Computed values

- tetragonal TiIrO4 (I41md): HSE06 (remark: doubtful: it includes the strain energy of another functional's geometry) formation energy -1.9 eV per atom
- tetragonal NaAgIn2Te4 (I-42m), point defect Hg_In, 1/8 substitution: r2SCAN substitution energy 1.4 eV
- monoclinic Ge2Si13C (Cm), point defect Vac_Si^{0} (site 10 of 13), supercell size: 32 atoms: PBEsol (remark: doubtful: a label or description may not fit the structure that was computed) density of states within about 0.4 eV of the Fermi level 0.174 states/eV per atom
- La3Pt2Cu4, film, in (001) orientation,, thickness ≈ 8 Å, indexed as {10-11} in the underlying hexagonal cell, Au substituted for the outermost Cu: PBEsol mean distance to the nearest neighbour 2.693 Å, height between the outermost atoms 6.323 Å, distance from a replaced site to the nearest atom of the rest of the film 2.724 Å
- trigonal TaSi2 (P3212), point defect Fe_Ta, 1/9 substitution: OFR2 (remark: doubtful: it includes the strain energy of another functional's geometry) substitution energy 1.8 eV
- monoclinic ScAg8Zn4 (C2/m), point defect Vac_Ag^{0} (12-fold site), 26-atom supercell, elemental reference states: r2SCAN formation energy 0.8 eV
- cubic RuCoGaGe (F-43m), (110) slab, 4.2-Å-thick slab: r2SCAN (remark: doubtful) net magnetic moment 0.4 μB per atom
- triclinic ordered Ba2SiTe2.5S1.5 (P1): LDA (remark: doubtful: it includes the strain energy of another functional's geometry) energy of mixing from Ba2SiS4 and Ba2SiTe4 in the Ama2 structure -16.64 meV/atom
- orthorhombic ordered Ti2HfIr2CoAl0.5Ga1.5 (Fmm2): r2SCAN density 11.67 g/cm³, mean distance to the nearest neighbour 2.636 Å, lattice constant a 7.916 Å, lattice constant b 7.937 Å, mean distance from Al to its 13 nearest neighbours 2.802 Å, mean distance from Ga to its 13 nearest neighbours 2.811 Å
- monoclinic C3Sn3Si2 (Cm): mBEEF hole mass (harmonic mean over directions) 0.309 m_e
- tetragonal Y3Cu2Al (P4/mmm): r2SCAN formation energy -0.3 eV per atom
- Ga2AlSb3 (Cmc21), (100) surface, 6.5 Å film: HSE06 mean distance to the nearest neighbour 2.641 Å, distance between the film's outermost nuclei 4.803 Å, shortest distance between two atoms 2.619 Å
- monoclinic Ca6S5 (C2/m), point defect Sb_S (site 3 of 3), 1/15 substitution: LDA (remark: doubtful: it includes the strain energy of another functional's geometry) substitution energy 3.4 eV
- rhombohedral ScZn2SbO6 (R3), point defect Vac_Sb^{0}, supercell size: 40 atoms: GW (G₀W₀@HSE06) calculated widest gap near the Fermi level 2.126 eV
- trigonal ordered Sr0.5Ca0.5CuAs (P-3m1), (11-20) slab, 8.3-Å-thick slab: r2SCAN electron affinity 2.8 eV
- trigonal Eu2H3Cl (P-3m1), point defect I_Cl, 1/4 substitution: PBEsol (remark: doubtful) change in volume per atom 5.192 %
- rhombohedral Ba4Zn2In (R-3m), (10-11) slab, 4.9-Å-thick slab: r2SCAN surface energy 0.4 J/m²
- cubic TaRhCuGa (F-43m): r2SCAN formation energy -0.4 eV per atom
- Sc2GaAl3N6 (P3m1), neutral Sc vacancy (site 1 of 2), 48-atom cell, from the pure elements: PBEsol (remark: doubtful) formation energy 8.9 eV
- tetragonal Hf4Se (I-42d), (100) slab, 8.2-Å-thick slab: HSE06 (remark: doubtful: it includes the strain energy of another functional's geometry) surface energy 1.8 J/m²
- orthorhombic Ti2TaSi6 (C222), (001) slab, 19.6-Å-thick slab: LDA density of states within about 0.2 eV of the Fermi level 0.439 states/eV per atom
- hexagonal Hf2Mn3Ge (P63/mmc), (10-10) slab, 4.3-Å-thick slab: r2SCAN (remark: doubtful: the cell isn't fully relaxed) work function 3.9 eV
- MoMn2Al, (110) film, about 8 Å thick, with Ga for the outermost Al: PBEsol net magnetic moment 0.5 μB per atom
- GaAl5As2Sb4 (P3m1), neutral As vacancy (site 2 of 2), 48-atom cell, from the pure elements: optB88-vdW (remark: doubtful: it includes the strain energy of another functional's geometry) formation energy 3.6 eV
- tetragonal K2HgGeSe4 (I-42m), (100) slab, 15.9-Å-thick slab: vdW-DF3-opt1 ionization potential 5.6 eV
- tetragonal BaCu2GaS4 (I-42m), (100) slab, 9.5-Å-thick slab: r²SCAN+D3(BJ)-ATM+SOC (remark: doubtful: the cell's symmetry or starting geometry may have kept it from a lower structure) density of states within about 0.2 eV of the Fermi level 0.641 states/eV per atom
- MgAl2O4 (Cmcm), P substituting for Mg, 1 in 10: MACE-MPA-0 (machine-learned potential) substitution energy 5.6 eV
- β-Y2NCl3 (C2/m), point defect Br_Cl (site 2 of 3), 1/18 substitution: r2SCAN lattice constant a 16.07 Å, lattice constant b 3.824 Å, lattice constant c 10.67 Å, mean distance from the doped site to its 3 nearest neighbours 2.927 Å, change in volume per atom 2.170 %
- cubic BaCu3S3 (Pm-3n), point defect Cu_S^{0}, 28-atom supercell, elemental reference states: MACE-MPA-0 (machine-learned potential) formation energy 2.3 eV
- orthorhombic WMoRu5Co (Amm2), point defect Pd_Co, 1/4 substitution: r2SCAN substitution energy -0.3 eV
- Sr2Mg2GaSn (Pmc21): LDA density of states within about 0.4 eV of the Fermi level 0.506 states/eV per atom
- tetragonal Ti8Ta (I4/mmm): PBEsol volume 17 Å³ per atom